CuAl2SbSe2 [#119] was studied in PET-OMAD-S (machine-learned potential), where its bulk modulus equals 63 GPa. Cd2Mg3ZnS6 [#8] was studied in GGA-PBEsol, where its bulk modulus equals 62 GPa. Within GGA-PBEsol, Mo2RhIr [#47] is found to have a bulk modulus of 318 GPa. CaNiCN [#129] was studied in GGA-PBEsol, where its bulk modulus equals 158 GPa.